PBEsol ΔSCF on r2SCAN+rVV10 geometries predicts that a surface F atom (bonded to 2 Hf; 1.4 Å below the adsorbate-free surface's top heavy atom) beside intact adsorbed Sn(NMe2)4 on fluorinated monoclinic HfO₂(1̄11) surface (18.3 F/nm²) (0.76 nm⁻² coverage) (remark: its lab check passed, but had no case like this; the surface is metastable, as it has a lower form; a bond of the surface opens) has a BE(F 1s) relative to E_vac of the surface prior to adsorption (single-line experimental calibration) of 692.90 eV.